DFT results

GGA-PBEsol gives ZrSeS in Imma, no. 74 an elastic Debye temperature of 266.8 K.
HISS predicts that the SrHN (110) surface in I4mm, no. 107 (film thickness 10.6 Å) has an electron affinity of 0.93 eV.